Computed values

Interstitial N in β-Si3N4 [P63/m] (charge 0, spin 1/2, about Cs symmetry, nucleus: N with 1 N at 1.31 Å and 2 Si at 1.70 to 1.75 Å, part of the defect, 1.31 Å from the atom with the most spin) was studied in PBEsol on HSE06 geometries (remark: the sign means little, as η is near 1), where its ¹⁴N NQCC equals 2.70 MHz.

Al on Si's site in Si2N2O [Cmc21] (charge +1, spin 1, about C1 symmetry, nucleus: N with 2 Si at 1.76 to 1.77 Å and 1 Al at 1.90 Å, with the most spin, mean of 2 alike) was studied in r2SCAN on HSE06 geometries, where its ¹⁴N NQCC equals 3.50 MHz and its ∫(ρ↑ − ρ↓) dV over the atom's Voronoi cell equals 0.636 electrons.

O on N's site in BN [F-43m] (charge 0, spin 1/2, about Td symmetry, nucleus: N with 4 B at 1.56 to 1.57 Å, 2.98 Å from the atom with the most spin, mean of 6 alike) was studied in r2SCAN on HSE06 geometries (remark: this charge is never the stable one; may not be the lowest state of this charge; not fully relaxed; the cell is far too small for this state), where its ¹⁴N NQCC equals -0.03 MHz and its ∫(ρ↑ − ρ↓) dV over the atom's Voronoi cell equals 0.004 electrons.

The (O_{N}–V_{Al}) defect complex in wurtzite aluminum nitride [P63mc, #186] (charge 0, spin 1, about Cs symmetry, nucleus: N with 3 Al at 1.87 to 1.88 Å, with the most spin, mean of 2 alike) was studied in r2SCAN on HSE06 geometries, where its ¹⁴N NQCC equals 4.78 MHz and its ∫(ρ↑ − ρ↓) dV over the atom's Voronoi cell equals 0.720 electrons.

The (O_{N}–V_{Ga}) defect complex in wurtzite gallium nitride [P63mc, #186] (charge +1, spin 3/2, about Cs symmetry, nucleus: N with 3 Ga at 1.93 to 1.94 Å, with the most spin, mean of 3 alike) was studied in r2SCAN on HSE06 geometries (remark: a state with opposed spins is lower; the ground state is unsure), where its ¹⁴N NQCC equals 4.20 MHz and its ∫(ρ↑ − ρ↓) dV over the atom's Voronoi cell equals 0.848 electrons.